First-principles data

RPBE ΔSCF on r2SCAN+rVV10 geometries run on adsorbate-free Rh(111), surface Rh atom (bonded to H and 9 Rh, and to C and Co of the adsorbate; 0.1 Å above the adsorbate-free surface's top heavy atom) beside reacted dicobalt hexacarbonyl tert-butylacetylene (split into C10H10Co2O4 (on Rh) and 2 × CO (on Rh)), adsorbed at a surface density of 1.01 × 10¹⁴ per cm² (remark: its lab check passed, but had no case like this; other products may be lower) finished: BE(Rh 3d5/2) relative to the Fermi edge with single-line experimental calibration = 307.07 eV, E_B(Rh 3d5/2) − E_B(substrate Rh 3d5/2) = -0.15 eV